DFT results

Within transition-state theory on r²SCAN+rVV10, the reaction O-Y(MeCp)2* + H2O → O-Y(MeCp)(OH)* + MeCpH (co-reactant's ligand exchange; following O-H* + Y(MeCp)3 → O-Y(MeCp)2* + MeCpH; the grafted Y is bonded to one O and one OH of the surface) on OH-terminated α-cristobalite SiO$_2$(101) with 4.9 OH nm⁻² as single silanols (1.63 nm² surface cell) (remark: this method missed its lab check on barriers; the products lie above the transition state) is found to have a log10(r/s⁻¹) per free site from the gas at 1 Torr and 300 °C of 4.3, a log10(r/s⁻¹) per free site from the gas at 1 Torr and 400 °C of 4.0, a log10(k/s⁻¹) from the adsorbed state at 100 °C of 2.6, a log10(k/s⁻¹) from the adsorbed state at 200 °C of 4.6, a log10(k/s⁻¹) from the adsorbed state at 300 °C of 5.9 and a log10(k/s⁻¹) from the adsorbed state at 400 °C of 6.8.